First-principles data

Au₂In₂Sb (space group P3m1), at 3 GPa
functional: hybrid DFT (HSE06)
calculated energy band gap: 0.00 eV

alpha-lead(II) oxide, +1% uniaxial strain along [100]
functional: rVV10
electron effective mass: 0.30 mₑ

Co2Pd2SbAs (space group P4mm)
functional: SevenNet-l3i5 (machine-learned potential)
remark: without LO-TO splitting
maximum zone-center phonon frequency (no LO-TO splitting): 242 cm⁻¹

AuZn5 (space group Amm2)
functional: PET-MAD-S 1.6 (machine-learned potential)
polycrystalline shear modulus in the Voigt-Reuss-Hill approximation: 35.06 GPa
VRH-averaged elastic modulus E: 92.97 GPa
energy relative to the Cmmm phase: -3.54 meV/atom
polycrystalline Poisson's ratio ν (Hill average): 0.326
longitudinal sound speed in the polycrystalline material: 3.717 km/s
S-wave velocity of the polycrystalline material: 1.889 km/s

K2NiF4-type barium orthostannate, +2% uniaxial strain along [110], other dimensions held
functional: DFT (LDA)
remark: doubtful
hole effective mass mh* harmonically averaged over directions: 1.967 mₑ

CaLaCo4As4 (space group P4/mmm)
functional: SevenNet-0 (machine-learned potential)
polycrystalline shear modulus in the Voigt-Reuss-Hill approximation: 19.77 GPa
VRH-averaged elastic modulus E: 55.54 GPa
C11: 161.8 GPa
C12: 86.00 GPa
C13: 87.72 GPa
C33: 89.75 GPa

Mn₂Ga₃ (space group P-3m1), no spin
functional: DFT (r2SCAN)
remark: doubtful: it includes the strain energy of another functional's geometry
total energy relative to the ferromagnetically initialized calculation: 698.8 meV per Mn atom

C₂H₁₂B₂N₂ (space group P2₁/c), at 4 GPa
functional: r²SCAN+rVV10
calculated Eg (direct): 6.971 eV

Zr2AuGa3 (space group R-3m)
functional: mBEEF
calculated energy band gap: 0.00 eV

BaAgPO₄ (space group P-42c)
functional: SevenNet-0 (machine-learned potential)
atomic volume: 20.8 A^3/atom

TaMoS₂Se₂, free-standing 2D crystal, +4% uniaxial strain along a shortest lattice vector
functional: DFT (r2SCAN)
lattice parameter a: 3.475 angstrom
b-axis lattice constant: 5.732 angstrom
mean nearest-neighbor separation: 2.473 angstrom
out-of-plane distance between the outermost atoms: 3.175 angstrom
minimum distance from Mo to its nearest neighbors: 2.416 angstrom
largest Mo–ligand distance in the first coordination shell: 2.570 angstrom

NiAgPd₂In₂ (space group P3m1), on the lattice of NiAgCu2In2
functional: DFT (r2SCAN)
mean nearest-neighbor separation: 2.648 angstrom
⟨d⟩ from the Pd site to its 14 NNs: 2.894 angstrom